Computed values

DFT-r2SCAN run on c-boron nitride, (Si_B–H_i) defect complex, charge 0, C3v symmetry finished: silicon–hydrogen bond distance in the defect center = 1.415 Å, net integrated spin magnetization = 0 μB
r2SCAN+rVV10 run on pristine (0001) facet of β-phase Si3N4, Si atom (in Cl2HSi; bonded to H and 2 Cl, and to N of the surface) of reacted SiHCl3 (split into Cl2HSi (on N and Si) and Cl (on Si)), coverage 0.67 per nm² (remark: the surface is metastable, as it has a lower form; other products may be lower) finished: bond length d(Si-H) = 1.45 Å, shortest Si–Cl bond = 2.02 Å, max. Si-Cl bond distance = 2.17 Å, adsorbate–surface Si–N bond length = 1.70 Å, height above the topmost non-hydrogen atom of the adsorbate-free surface = 1.1 Å
PBEsol at r2SCAN's lattice run on cubic yttria (#206), (Si_Y–H_i) defect complex, charge 0, C3 symmetry (remark: the structure may be metastable in r2SCAN) finished: silicon–hydrogen bond distance in the defect center = 1.471 Å
r2SCAN+rVV10 run on Si0.5Ge0.5(100) with every Si–Ge dimer saturated by OH (on Si) and H (on Ge), adjacent dimers in a row oppositely oriented, Si atom (in SiH3; bonded to 3 H, and to O of the surface) of reacted Si2H6 (split into SiH3 (on Si) and H4OSi (with OH from the slab, with no bond to the surface)), coverage 0.82 per nm² (remark: one random arrangement of the alloy; other products may be lower) finished: bond length d(Si-H) = 1.48 Å, adsorbate–surface Si–O bond length = 1.66 Å, height above the topmost non-hydrogen atom of the adsorbate-free surface = 3.0 Å
r2SCAN+rVV10 run on clean Ge(100)-p(2×2) surface with asymmetric dimers, Si atom (bonded to 3 H and N; one of 3 alike) of intact adsorbed trisilylamine, coverage 0.78 per nm² (remark: at best metastable, as a reacted form is lower) finished: bond length d(Si-H) = 1.48 Å, bond length d(Si-N) = 1.80 Å, height above the topmost non-hydrogen atom of the adsorbate-free surface = 2.3 Å